Calculated properties

* stannite-type silver zinc tin sulfide, As substitutional on Sn, 1 out of 4: SG4 (remark: doubtful: it includes the strain energy of another functional's geometry) substitution energy E_sub 1.63 eV
* YbAl2Si2 [P-3m1], (11-20) face, d_slab = 8.3 Å: HSE06 (remark: doubtful) calculated direct band gap 1.060 eV
* Au3Ag7Zn [P3], Cu substitutional on Au, 1 out of 9: PET-OMAD-S (machine-learned potential) substitution energy E_sub 0.36 eV
* MoCo2Ni [Fmmm]: HSE06 volume 11.2 Å^3/atom
* Sr2Pt4NiSi3 [P-4m2], neutral Si vacancy (4-fold site), 30 atoms per supercell: r²SCAN average nearest-neighbor outward relaxation at the defect site 0.181 Å, largest displacement of a host atom 0.185 Å
* CdGeAsP [I2_12_12_1]: LDA volume 23.1 Å^3/atom
* MgScNi4 [F-43m], neutral Ni vacancy, 24 atoms per supercell: HISS density of states N(E) averaged over approximately E_F ± 0.4 eV 0.453 states/eV per atom
* TiIrGa5 [P4/mmm]: PET-OMat-S (machine-learned potential) bulk elastic modulus 104 GPa
* Hg2Zn2Se3Te [P-4m2], neutral Se interstitial, 32-atom cell, from the pure elements: r²SCAN (remark: doubtful: the cell, or its vacuum, may be too small for this result) E_f 1.21 eV
* Ni7Cu2 [P-62m]: EAM (force field) volume 11.4 Å^3/atom
* Ba6RhPd [C2/m], neutral Pd vacancy, 32 atoms per supercell: r²SCAN density of states N(E) averaged over approximately E_F ± 0.4 eV 0.800 states/eV per atom
* Sc4Cu2ZnAl [R-3m], (11-20) face, d_slab = 7.0 Å: PBEsol surface energy 1.42 J/m^2